Calculated properties

InGaZnO4 in a low-density amorphous state at 5.53 g/cm³ (undefected) was studied in HSE06 on r²SCAN geometries (remark: such values missed their lab check; a learned potential made the glass), where its mean size of the quadrupole coupling C_Q of ¹⁷O (mean over 8 quenched samples) equals 4.04 MHz, its mean size of the quadrupole coupling C_Q of ¹⁷O (lowest of 8 quenched samples) equals 3.88 MHz, its mean size of the quadrupole coupling C_Q of ¹⁷O (highest of 8 quenched samples) equals 4.18 MHz, its scatter (1σ) of the mean size of the quadrupole coupling C_Q of ¹⁷O (over 8 quenched samples) equals 0.13 MHz, its mean size of the quadrupole coupling C_Q of ⁶⁷Zn (mean over 8 quenched samples) equals 24.4 MHz and its mean size of the quadrupole coupling C_Q of ⁶⁷Zn (lowest of 8 quenched samples) equals 21.9 MHz.